Calculated properties

compound  space group  case  theory  remark  net spin moment of the cell [μB]  largest spin moment on one atom [μB]
In4GaAl2N7  Cm  Hg substituting for In (site 1 of 4), 1 in 8  GGA-PBEsol  doubtful  0.278  0.069
ZrSnS4  Pmn21, No. 31  point defect Mo_Sn, 1/4 substitution  r²SCAN+rVV10  doubtful  0.224  0.221
trigonal LiNbO3  -  point defect Se_Nb, 1/8 substitution  r²SCAN+D3(BJ)  -  1  0.146
2H β-CuCNS  -  point defect Cr_Cu, 1/8 substitution  r2SCAN meta-GGA  -  5.003  4.080
Ba2LaTaO6  C2/m, No. 12  point defect Rb_Ba, Rb doping level: 25%  r2SCAN meta-GGA  -  1  0.554
SrMg2H6  P4/mmm  neutral Mg vacancy, 72-atom cell  GGA-PBEsol  doubtful: the moment doesn't fit the electron count, so bands are partly filled on this k-mesh  0.889  0.324
RhFeNi2O6  R3, No. 146  point defect Pd_Rh, 1/4 substitution  GGA-PBEsol  -  11  1.333
Rb2CrF5  P4/mmm, No. 123  point defect Se_F (2-fold site), 1/20 substitution  r²SCAN+rVV10  -  0.992  2.508
Al7P3As4  R3m, No. 160  point defect V_P× (site 1 of 3), 56-site supercell  BEEF-vdW  doubtful: the moment doesn't fit the electron count, so bands are partly filled on this k-mesh  0.778  0.048
In7PAs4Sb2  R3m, No. 160  point defect V_In× (site 3 of 7), 42-site supercell  HSE06 hybrid DFT  doubtful  0.500  0.094
GeC  P3m1, No. 156  point defect Sb_Ge (site 5 of 5), Sb doping level: 20%  r2SCAN meta-GGA  -  1  0.418
CaInVF6  P312, No. 149  point defect Xe_i×, 27-site supercell  GGA-PBEsol  -  6  1.645